DFT results

r²SCAN gives MgIrSb (Pnma) an unscreened plasma energy of the conduction electrons of 4.42 eV, a minimum Drude plasma frequency over polarization directions of 4.30 eV, a lowest-energy plasmon of 18.06 eV, a plasmonic figure of merit −ε′/ε″ at 633 nm of 0.03, a fraction of incident sunlight absorbed by an opaque specimen of 44 % and a visible light transmittance of a 10 nm film of 34 %.